Simulation summary

With r2SCAN with semicore states, we obtain for an O atom (bonded to 1 Ga and 2 Zn at 1.82 to 1.98 Å) in amorphous InGaZnO4 of low density (4.75 g/cm³) (defect-free, quenched sample 3) (remark: such values missed their lab check; a learned potential made the glass; the sign means little, as η is near 1) a quadrupole coupling C_Q of ¹⁷O of -3.76 MHz.